formula; method; remark; log10 of the HPL rate constant k∞ in s⁻¹ at 200 °C; log10 of the HPL rate constant k∞ in s⁻¹ at 300 °C; log10 of the HPL rate constant k∞ in s⁻¹ at 400 °C
the gas-phase reaction WO2(NMe2)2 → WO2H(NMe2) + MeN=CH2; transition-state theory on ωB97M(2)//PBE0-D3(BJ); not checked against measurements; -10.4; -6.3; -3.4